Simulation summary

We ran r2SCAN on Ag<sub>4</sub>Au<sub>4</sub>In [No. 12] and found that its volume is 17.8 Å^3/atom.

We ran r2SCAN on Ag<sub>4</sub>FeIr<sub>3</sub>(SO<sub>4</sub>)<sub>8</sub> [No. 12] and found that its formation energy per atom is -1.15 eV per atom.

When SrMgSbCl [No. 186] is calculated with a search for surface states (r2SCAN+rVV10), the calculated energy depth to which empty surface states extend into the bandgap is 0.03 eV, the calculated energy by which filled surface states extend into the bandgap is 0.00 eV and the calculated portion of the bandgap spanned by surface states is 0.03 eV.

When holmium(III) telluride [No. 12] is calculated with r2SCAN+D4 (remark: 4f moments left out), the magnetic moment is 0.00 μ_B/atom.

When KCa<sub>2</sub>La<sub>2</sub>BiFe<sub>2</sub>TiO<sub>12</sub> [No. 2] is calculated with r2SCAN, the E<sub>hull</sub> (compound itself excluded from the hull) is 23 meV atom⁻¹.

When Cs3SiB11H2 [Cmcm] is calculated with r2SCAN+rVV10, the formation energy per atom is -0.17 eV per atom.

When ScTi2W4C7 [R-3m] is calculated with r2SCAN, the mass per unit volume is 10.90 g/cc, the E<sub>hull</sub> (compound itself excluded from the hull) is 7 meV atom⁻¹, the cohesive energy E<sub>c</sub> is 7.54 eV per atom and the density of states at the Fermi energy is 0.25 per eV per atom.

We ran r2SCAN on niobium arsenide [No. 187] and found that its formation energy per atom is -0.79 eV per atom.

When the Ti<sub>3</sub>Ga<sub>2</sub>N<sub>2</sub>(0001) surface [No. 164] is calculated with PET-MAD, on structures that it relaxed and DFT didn't (remark: on (0001), nearest to Ga), the E<sub>a</sub>(H<sub>2</sub>(g) dissociative adsorption, MLIP//MLIP) is 0.89 eV and the energy of the H<sub>2</sub> dissociation transition state, optimised and evaluated with a machine-learned interatomic potential is 0.89 eV.

We ran r2SCAN on Th<sub>3</sub>ScAl<sub>8</sub> [No. 191] and found that its mass per unit volume is 5.84 g/cc, its E<sub>hull</sub> (compound itself excluded from the hull) is 82 meV atom⁻¹, its cohesive energy E<sub>c</sub> is 4.64 eV per atom and its density of states at the Fermi energy is 0.43 per eV per atom.

When Rb2ZnI4 [P21/m] is calculated with r2SCAN, the mass per unit volume is 3.95 g/cc, the E<sub>hull</sub> (compound itself excluded from the hull) is -28 meV atom⁻¹ and the cohesive energy E<sub>c</sub> is 2.46 eV per atom.

We ran r2SCAN+rVV10 on La<sub>3</sub>MgN [No. 221] and found that its shear modulus G is 37 GPa and its elastic modulus is 91 GPa.